atomic H on Cp-precovered Rh(211) (1.7 Cp/nm²), 1.78 nm² cell; rev-vdW-DF2 (remark: the search may have missed a lower arrangement of the layer); nearest-neighbour H_ads–Rh_surf distance 1.76 Å